Calculated properties

[DFT-LDA] m-Hf0.5Zr0.5O2 (P21/c), +2% biaxial strain relative to the polar phase's (101) plane, lowest-energy orientation for this phase, one Hf16Zr16O64 SQS cell (remark: not checked against measurements): energy relative to the polar Pca21 film = 16.7 meV per formula unit
[r2SCAN meta-GGA] antipolar Pbca phase of Hf0.5Zr0.5O2 with Sc substituted on 12.5% of the cation sites and 3.12% of the O sites vacant for charge compensation, 0% biaxial strain relative to the polar phase's (001) plane, lowest-energy orientation for this phase, one Hf14Zr14Sc4O62 SQS cell (remark: not checked against measurements): energy relative to the polar Pca21 film = -3.5 meV per formula unit
[HSE06 on r2SCAN+rVV10 geometries] Y-doped Pbcn HfO2 (6.25 cat.% Y) with compensating O vacancies on 1.56% of O sites, -2% biaxial strain relative to the polar phase's (001) plane, lowest-energy orientation for this phase, one Hf30Y2O63 SQS cell (remark: not checked against measurements): energy relative to the polar Pca21 film = -8.9 meV per formula unit
[DFT-LDA] monoclinic ZrO2, space group P21/c, doped with indium (6.25% of cation sites) and containing 1.56% compensating oxygen vacancies, 0% biaxial strain relative to the polar phase's (001) plane, lowest-energy orientation for this phase, one Zr30In2O63 SQS cell (remark: not checked against measurements): energy relative to the polar Pca21 film = -31.3 meV per formula unit
[GGA-PBEsol] ferroelectric Pca21-phase ZrO2 with uncompensated V_O (3.12% of O sites), in-plane lattice fixed to that of the (111)-oriented polar phase under +2% biaxial strain, own lowest-energy orientation, Zr32O62 supercell (remark: not checked against measurements): energy relative to the polar Pca21 film = 0.0 meV per formula unit
[r2SCAN meta-GGA] Sn-doped monoclinic HfO2 (P21/c) with 6.25% of cation sites substituted, -2% biaxial strain relative to the polar phase's (001) plane, lowest-energy orientation for this phase, one Hf30Sn2O64 SQS cell (remark: not checked against measurements): energy relative to the polar Pca21 film = -48.9 meV per formula unit
[r2SCAN+rVV10] monoclinic Hf0.5Zr0.5O2, space group P21/c, doped with yttrium (12.5% of cation sites) and containing 3.12% compensating oxygen vacancies, +2% biaxial strain relative to the polar phase's (001) plane, lowest-energy orientation for this phase, one Hf14Zr14Y4O62 SQS cell (remark: not checked against measurements): energy relative to the polar Pca21 film = -44.6 meV per formula unit
[GGA-PBEsol] Sc-doped tetragonal (P42/nmc) HfO2 with Sc on 6.25% of cation sites and compensating vacancies on 1.56% of O sites, 0% biaxial strain relative to the polar phase's (111) plane, lowest-energy orientation for this phase, one Hf30Sc2O63 SQS cell (remark: the same calculation in r2SCAN+rVV10 missed its lab check; the tetragonal cell is distorted, and is tetragonal only on average): energy relative to the polar Pca21 film = 43.0 meV per formula unit
[r2SCAN+rVV10] antipolar Pbca phase of HfO2 with Ca substituted on 6.25% of the cation sites and 3.12% of the O sites vacant for charge compensation, -2% biaxial strain relative to the polar phase's (001) plane, lowest-energy orientation for this phase, one Hf30Ca2O62 SQS cell (remark: not checked against measurements): energy relative to the polar Pca21 film = -52.2 meV per formula unit
[GGA-PBEsol] tetragonal (P42/nmc) ZrO2 with Er on 6.25% of the cation sites and compensating vacancies on 1.56% of the O sites, clamped to the polar phase's (111) plane at 0% biaxial strain, in its own lowest orientation, one quasi-random Zr30Er2O63 cell (remark: the same calculation in r2SCAN+rVV10 missed its lab check): energy relative to the polar Pca21 film = 0.8 meV per formula unit
[HSE06 on r2SCAN+rVV10 geometries] Ti-doped monoclinic Hf0.5Zr0.5O2 (P21/c) with 12.5% of cation sites substituted, +2% biaxial strain relative to the polar phase's (001) plane, lowest-energy orientation for this phase, one Hf14Zr14Ti4O64 SQS cell (remark: not checked against measurements): energy relative to the polar Pca21 film = -84.4 meV per formula unit
[GGA-PBEsol] Ba-doped tetragonal (P42/nmc) Hf0.5Zr0.5O2 with Ba on 3.12% of cation sites and compensating vacancies on 1.56% of O sites, -3% biaxial strain relative to the polar phase's (001) plane, lowest-energy orientation for this phase, one Zr16Hf15BaO63 SQS cell (remark: the same calculation in r2SCAN+rVV10 missed its lab check; the tetragonal cell is distorted, and is tetragonal only on average): energy relative to the polar Pca21 film = 13.4 meV per formula unit
[r2SCAN+rVV10] tin-doped Hf0.5Zr0.5O2, orthorhombic, space group Pbcn (No. 60), 6.25% cation-site doping, -2% biaxial strain relative to the polar phase's (001) plane, lowest-energy orientation for this phase, one Hf15Zr15Sn2O64 SQS cell (remark: not checked against measurements): energy relative to the polar Pca21 film = 25.9 meV per formula unit
[r2SCAN+rVV10] polar orthorhombic (Pca21) HfO2 with Y on 12.5% of the cation sites and compensating vacancies on 3.12% of the O sites, clamped to the polar phase's (111) plane at 0% biaxial strain, in its own lowest orientation, one quasi-random Hf28Y4O62 cell (remark: not checked against measurements): energy relative to the polar Pca21 film = 0.0 meV per formula unit
[GGA-PBEsol] monoclinic HfO2, space group P21/c, doped with aluminum (12.5% of cation sites) and containing 3.12% compensating oxygen vacancies, +2% biaxial strain relative to the polar phase's (001) plane, lowest-energy orientation for this phase, one Hf28Al4O62 SQS cell (remark: not checked against measurements; a more distorted form of the stress-free polar phase is lower): energy relative to the polar Pca21 film = -80.8 meV per formula unit
[DFT-LDA] Ce-alloyed polar Pca2₁ HfO2 with Ce on 12.5% of cation sites, -2% biaxial strain relative to the polar phase's (111) plane, lowest-energy orientation for this phase, one Hf28Ce4O64 SQS cell (remark: not checked against measurements): energy relative to the polar Pca21 film = -0.3 meV per formula unit
[r2SCAN+rVV10] Sr-doped tetragonal (P42/nmc) Hf0.5Zr0.5O2 with Sr on 6.25% of cation sites and compensating vacancies on 3.12% of O sites, +2% biaxial strain relative to the polar phase's (001) plane, lowest-energy orientation for this phase, one Hf15Zr15Sr2O62 SQS cell (remark: this method missed its lab check; the tetragonal cell is distorted, and is tetragonal only on average): energy relative to the polar Pca21 film = -6.7 meV per formula unit
[DFT-LDA] vacancy-compensated N-doped HfO2 in the antipolar Pbca phase (anion sites 3.12% N, O sites 1.56% vacant), in-plane lattice fixed to that of the (111)-oriented polar phase under +2% biaxial strain, own lowest-energy orientation, Hf32O61N2 supercell (remark: not checked against measurements): energy relative to the polar Pca21 film = -11.8 meV per formula unit
[GGA-PBEsol] antipolar Pbca phase of ZrO2 with Nd substituted on 6.25% of the cation sites and 1.56% of the O sites vacant for charge compensation, 0% biaxial strain relative to the polar phase's (111) plane, lowest-energy orientation for this phase, one Zr30Nd2O63 SQS cell (remark: not checked against measurements): energy relative to the polar Pca21 film = -5.3 meV per formula unit
[HSE06 on r2SCAN+rVV10 geometries] antipolar orthorhombic (Pbca) HfO2 with Gd on 6.25% of the cation sites and compensating vacancies on 1.56% of the O sites, clamped to the polar phase's (001) plane at -2% biaxial strain, in its own lowest orientation, one quasi-random Hf30Gd2O63 cell (remark: not checked against measurements): energy relative to the polar Pca21 film = -47.9 meV per formula unit
[HSE06 on r2SCAN+rVV10 geometries] monoclinic HfO2, space group P21/c, doped with scandium (12.5% of cation sites) and containing 3.12% compensating oxygen vacancies, +2% biaxial strain relative to the polar phase's (111) plane, lowest-energy orientation for this phase, one Hf28Sc4O62 SQS cell (remark: not checked against measurements): energy relative to the polar Pca21 film = 12.0 meV per formula unit
[GGA-PBEsol] polar orthorhombic (Pca21) Hf0.5Zr0.5O2 with Er on 6.25% of the cation sites and compensating vacancies on 1.56% of the O sites, -2% biaxial strain relative to the polar phase's (001) plane, lowest-energy orientation for this phase, one Hf15Zr15Er2O63 SQS cell (remark: not checked against measurements): energy relative to the polar Pca21 film = -23.5 meV per formula unit
[HSE06 on r2SCAN+rVV10 geometries] polar orthorhombic (Pca21) Hf0.5Zr0.5O2 with Zn on 3.12% of the cation sites and compensating vacancies on 1.56% of the O sites, +2% biaxial strain relative to the polar phase's (111) plane, lowest-energy orientation for this phase, one Zr16Hf15ZnO63 SQS cell (remark: not checked against measurements): energy relative to the polar Pca21 film = 0.0 meV per formula unit